Simulation summary

Task: estimate the r2SCAN+U result for β-NiO4U.
Answer: electron DOS mass m_de 10 m0, effective density of states for electrons at room temperature 7.9e+20 cm^-3, spacing of the two lowest conduction bands in the spin channel of the CBM 0.00 eV, hole mass 3.3 m0, hole density-of-states effective mass 3.8 m0 and valence-band effective DOS at room temperature 1.8e+20 cm^-3

Q: What does r2SCAN+rVV10 give for C11H14ClN3O [P21]?
A: The electron DOS mass m_de is 4.0 m0, the effective density of states for electrons at room temperature is 2e+20 cm^-3, the energy separation between the two lowest conduction bands is 0.00 eV, the hole mass is 6.1 m0, the hole density-of-states effective mass is 10 m0 and the valence-band effective DOS at room temperature is 8.3e+20 cm^-3.

Q: What does DFT-r2SCAN give for F8Pb3Sr [I4/mmm]?
A: The electron DOS mass m_de is 4.1 m0, the effective density of states for electrons at room temperature is 2.1e+20 cm^-3, the energy separation between the two lowest conduction bands is 0.38 eV, the hole mass is 5.2 m0, the hole density-of-states effective mass is 10 m0 and the valence-band effective DOS at room temperature is 8.3e+20 cm^-3.

Q: What does DFT-r2SCAN give for Ba10ClF4N5 [R-3m]?
A: The electron DOS mass m_de is 1.4 m0, the effective density of states for electrons at room temperature is 4.3e+19 cm^-3, the energy separation between the two lowest conduction bands is 0.07 eV, the hole mass is 5.2 m0, the hole density-of-states effective mass is 7.6 m0 and the valence-band effective DOS at room temperature is 5.2e+20 cm^-3.

Task: estimate the r2SCAN+U result for Mg2Nb2VO8 [C2/c].
Answer: electron DOS mass m_de 8.3 m0, effective density of states for electrons at room temperature 6e+20 cm^-3, spacing of the two lowest conduction bands in the spin channel of the CBM 0.01 eV, hole mass 12 m0, hole density-of-states effective mass 13 m0 and valence-band effective DOS at room temperature 1.2e+21 cm^-3

Task: estimate the DFT-r2SCAN result for F8LaNa2Tl [Pmmm].
Answer: electron DOS mass m_de 1.0 m0, effective density of states for electrons at room temperature 2.6e+19 cm^-3, energy separation between the two lowest conduction bands 3.46 eV, hole mass 3.9 m0, hole density-of-states effective mass 12 m0 and valence-band effective DOS at room temperature 9.9e+20 cm^-3

Q: What does DFT-r2SCAN give for KBi(CO3)2 [C2/c]?
A: The electron DOS mass m_de is 4.3 m0, the effective density of states for electrons at room temperature is 2.2e+20 cm^-3, the energy separation between the two lowest conduction bands is 0.05 eV, the hole mass is 6.4 m0, the hole density-of-states effective mass is 9.2 m0 and the valence-band effective DOS at room temperature is 7.1e+20 cm^-3.

Task: estimate the DFT-r2SCAN result for HMgP [C2].
Answer: electron DOS mass m_de 1.2 m0, effective density of states for electrons at room temperature 3.2e+19 cm^-3, energy separation between the two lowest conduction bands 0.57 eV, hole mass 0.84 m0, hole density-of-states effective mass 2.5 m0 and valence-band effective DOS at room temperature 9.7e+19 cm^-3

Task: estimate the DFT-r2SCAN result for Na5GdMo4O16 [I41/a].
Answer: electron DOS mass m_de 4.4 m0, effective density of states for electrons at room temperature 2.3e+20 cm^-3, spacing of the two lowest conduction bands in the spin channel of the CBM 0.01 eV, ΔE from CBM to opposite-spin CBM 0.01 eV, hole mass 13 m0 and hole density-of-states effective mass 11 m0

Task: estimate the DFT-r2SCAN result for Na3PO4 [Pmn21].
Answer: electron DOS mass m_de 0.52 m0, effective density of states for electrons at room temperature 9.5e+18 cm^-3, energy separation between the two lowest conduction bands 2.25 eV, hole mass 20 m0, hole density-of-states effective mass 20 m0 and valence-band effective DOS at room temperature 2.2e+21 cm^-3

Q: What does r2SCAN+U give for SrNi2(AsO4)2·2H2O [C2/m]?
A: The electron DOS mass m_de is 0.43 m0, the effective density of states for electrons at room temperature is 7.2e+18 cm^-3, the spacing of the two lowest conduction bands in the spin channel of the CBM is 0.27 eV, the hole mass is 4.7 m0, the hole density-of-states effective mass is 3.8 m0 and the valence-band effective DOS at room temperature is 1.8e+20 cm^-3.

Q: What does DFT-r2SCAN give for Ba5N6Zr2 [P-1]?
A: The electron DOS mass m_de is 0.59 m0, the effective density of states for electrons at room temperature is 1.1e+19 cm^-3, the energy separation between the two lowest conduction bands is 0.57 eV, the hole mass is 5.6 m0, the hole density-of-states effective mass is 8.8 m0 and the valence-band effective DOS at room temperature is 6.5e+20 cm^-3.

Task: estimate the r2SCAN+rVV10 result for F6NO2Ta [Cmmm].
Answer: electron DOS mass m_de 9.9 m0, effective density of states for electrons at room temperature 7.8e+20 cm^-3, energy separation between the two lowest conduction bands 0.03 eV, hole mass 10 m0, hole density-of-states effective mass 21 m0 and valence-band effective DOS at room temperature 2.5e+21 cm^-3

Task: estimate the r2SCAN+U result for FeO6SrTe [C2].
Answer: electron DOS mass m_de 1.8 m0, effective density of states for electrons at room temperature 6e+19 cm^-3, spacing of the two lowest conduction bands in the spin channel of the CBM 3.89 eV, ΔE from CBM to opposite-spin CBM 1.25 eV, hole mass 6.7 m0 and hole density-of-states effective mass 5.8 m0

Q: What does r2SCAN+rVV10 give for BrClPt2 [R3m]?
A: The electron DOS mass m_de is 2.6 m0, the effective density of states for electrons at room temperature is 1.1e+20 cm^-3, the energy separation between the two lowest conduction bands is 1.26 eV, the hole mass is 0.42 m0, the hole density-of-states effective mass is 0.39 m0 and the valence-band effective DOS at room temperature is 6.2e+18 cm^-3.

Q: What does DFT-r2SCAN give for Pt2RaS4 [P21/m]?
A: The electron DOS mass m_de is 2.2 m0, the effective density of states for electrons at room temperature is 8.4e+19 cm^-3, the energy separation between the two lowest conduction bands is 0.40 eV, the hole mass is 1.8 m0, the hole density-of-states effective mass is 3.1 m0 and the valence-band effective DOS at room temperature is 1.4e+20 cm^-3.

Task: estimate the r2SCAN+rVV10 result for selenium(II) iodide [Fd-3m].
Answer: electron DOS mass m_de 0.19 m0, effective density of states for electrons at room temperature 2.1e+18 cm^-3, energy separation between the two lowest conduction bands 3.20 eV, hole mass 1.1 m0, hole density-of-states effective mass 4.6 m0 and valence-band effective DOS at room temperature 2.5e+20 cm^-3

Q: What does DFT-r2SCAN give for Cl2Eu2O7Ta2 [C2/m]?
A: The electron DOS mass m_de is 12 m0, the effective density of states for electrons at room temperature is 1e+21 cm^-3, the spacing of the two lowest conduction bands in the spin channel of the CBM is 0.01 eV, the ΔE from CBM to opposite-spin CBM is 3.05 eV, the hole mass is 4.2 m0 and the hole density-of-states effective mass is 5.6 m0.

Task: estimate the DFT-r2SCAN result for MgO3Pd [R3c].
Answer: electron DOS mass m_de 3.6 m0, effective density of states for electrons at room temperature 1.7e+20 cm^-3, energy separation between the two lowest conduction bands 0.62 eV, hole mass 2.2 m0, hole density-of-states effective mass 5.8 m0 and valence-band effective DOS at room temperature 3.5e+20 cm^-3

Q: What does r2SCAN+rVV10 give for C8H14N4O4 [P-1]?
A: The electron DOS mass m_de is 5.2 m0, the effective density of states for electrons at room temperature is 2.9e+20 cm^-3, the energy separation between the two lowest conduction bands is 0.25 eV, the hole mass is 29 m0, the hole density-of-states effective mass is 15 m0 and the valence-band effective DOS at room temperature is 1.4e+21 cm^-3.

Task: estimate the r2SCAN+U result for Cr2InMnO6 [P1].
Answer: electron DOS mass m_de 7.1 m0, effective density of states for electrons at room temperature 4.7e+20 cm^-3, spacing of the two lowest conduction bands in the spin channel of the CBM 1.45 eV, hole mass 6.4 m0, hole density-of-states effective mass 8.6 m0 and valence-band effective DOS at room temperature 6.3e+20 cm^-3

Task: estimate the r2SCAN+rVV10 result for C18H10FeN4 [P-1].
Answer: electron DOS mass m_de 11 m0, effective density of states for electrons at room temperature 9e+20 cm^-3, energy separation between the two lowest conduction bands 0.01 eV, hole density-of-states effective mass 25 m0, valence-band effective DOS at room temperature 3.2e+21 cm^-3 and energy separation between the two highest valence bands 0.01 eV

Q: What does r2SCAN+U give for Ag2Mn3O12V3 [C2/c]?
A: The electron DOS mass m_de is 5.6 m0, the effective density of states for electrons at room temperature is 3.3e+20 cm^-3, the spacing of the two lowest conduction bands in the spin channel of the CBM is 0.04 eV, the ΔE from CBM to opposite-spin CBM is 1.52 eV, the hole mass is 6.1 m0 and the hole density-of-states effective mass is 5.0 m0.

Q: What does r2SCAN+rVV10 give for Cs2I6Se [Fm-3m]?
A: The electron DOS mass m_de is 0.61 m0, the effective density of states for electrons at room temperature is 1.2e+19 cm^-3, the energy separation between the two lowest conduction bands is 1.33 eV, the hole mass is 1.1 m0, the hole density-of-states effective mass is 4.2 m0 and the valence-band effective DOS at room temperature is 2.2e+20 cm^-3.

Q: What does DFT-r2SCAN give for calcium hafnium oxide [P4mm]?
A: The electron DOS mass m_de is 1.0 m0, the effective density of states for electrons at room temperature is 2.6e+19 cm^-3, the energy separation between the two lowest conduction bands is 0.01 eV, the hole mass is 1.7 m0, the hole density-of-states effective mass is 5.0 m0 and the valence-band effective DOS at room temperature is 2.8e+20 cm^-3.

Task: estimate the DFT-r2SCAN result for Ca4O(PO4)2 [P21].
Answer: electron DOS mass m_de 0.56 m0, effective density of states for electrons at room temperature 1.1e+19 cm^-3, energy separation between the two lowest conduction bands 0.77 eV, hole mass 27 m0, hole density-of-states effective mass 17 m0 and valence-band effective DOS at room temperature 1.8e+21 cm^-3

Q: What does DFT-r2SCAN give for RbNaPuF6 [P-31c]?
A: The electron DOS mass m_de is 25 m0, the effective density of states for electrons at room temperature is 3.1e+21 cm^-3, the spacing of the two lowest conduction bands in the spin channel of the CBM is 0.00 eV, the ΔE from CBM to opposite-spin CBM is 0.95 eV, the hole density-of-states effective mass is 23 m0 and the valence-band effective DOS at room temperature is 2.8e+21 cm^-3.

Task: estimate the DFT-r2SCAN result for K2NaYF6 [Fm-3m].
Answer: electron DOS mass m_de 0.56 m0, effective density of states for electrons at room temperature 1.1e+19 cm^-3, energy separation between the two lowest conduction bands 1.86 eV, hole mass 5.5 m0, hole density-of-states effective mass 19 m0 and valence-band effective DOS at room temperature 2.1e+21 cm^-3

Q: What does r2SCAN+U give for AgCl6MnRh [P-31c]?
A: The electron DOS mass m_de is 7.4 m0, the effective density of states for electrons at room temperature is 5e+20 cm^-3, the spacing of the two lowest conduction bands in the spin channel of the CBM is 0.01 eV, the hole mass is 2.6 m0, the hole density-of-states effective mass is 4.2 m0 and the valence-band effective DOS at room temperature is 2.2e+20 cm^-3.

Q: What does r2SCAN+U give for magnesium manganese orthosilicate [Pnma]?
A: The electron DOS mass m_de is 0.42 m0, the effective density of states for electrons at room temperature is 6.9e+18 cm^-3, the spacing of the two lowest conduction bands in the spin channel of the CBM is 1.26 eV, the hole mass is 18 m0, the hole density-of-states effective mass is 17 m0 and the valence-band effective DOS at room temperature is 1.8e+21 cm^-3.

Q: What does DFT-r2SCAN give for Ca9CdO10 [C2/m]?
A: The electron DOS mass m_de is 0.50 m0, the effective density of states for electrons at room temperature is 9e+18 cm^-3, the energy separation between the two lowest conduction bands is 0.71 eV, the hole mass is 3.6 m0, the hole density-of-states effective mass is 10 m0 and the valence-band effective DOS at room temperature is 8.4e+20 cm^-3.

Q: What does r2SCAN+rVV10 give for C5H8BrCuF2NO2 [P21/m]?
A: The electron DOS mass m_de is 22 m0, the effective density of states for electrons at room temperature is 2.7e+21 cm^-3, the spacing of the two lowest conduction bands in the spin channel of the CBM is 1.24 eV, the hole mass is 40 m0, the hole density-of-states effective mass is 22 m0 and the valence-band effective DOS at room temperature is 2.5e+21 cm^-3.